La2AuZn [No. 6]; MACE-MPA-0 (machine-learned potential) (remark: doubtful; without LO-TO splitting); highest zone-center phonon frequency: 126 cm⁻¹
BaRuFeO6 [No. 149]; LDA (remark: doubtful); net magnetic moment: 0.0 μB per atom
Janus SnSSe, uniaxial strain ∥ [11-20]: +1%; PBEsol on HSE06 bands+SOC; electron mobility at 300 K (mean over directions): 89.65 cm²/(V s); electron mobility at 300 K (along the stress): 132.7 cm²/(V s); electron mobility at 300 K (across the stress, on average): 68.12 cm²/(V s); hole mobility at 300 K (mean over directions): 20.36 cm²/(V s); hole mobility at 300 K (along the stress): 21.89 cm²/(V s); hole mobility at 300 K (across the stress, on average): 19.60 cm²/(V s)
BSiPN4 [No. 146]; PBEsol; lowest optical phonon at the zone centre (negative if imaginary): 191.3 cm⁻¹; mean electronic relative permittivity: 3.800; long-wavelength refractive index (mean over directions): 1.949; birefringence (extraordinary less ordinary index): -0.010
Ti4ZnCoN2 [No. 38]; BEEF-vdW; calculated band gap: 0.0 eV
ordered Mg0.2Zn0.8S0.8Se0.2 [No. 160]; PBEsol; elastic Debye temperature: 322.0 K
BaSrCrTaO6 [No. 216], under 8 GPa; PBEsol+U (remark: not the ground state); largest spin moment on one atom: 2.678 μB
MgHfO3 [No. 63]; r2SCAN+D3(BJ); highest zone-centre vibration of the computed cell: 710.9 cm⁻¹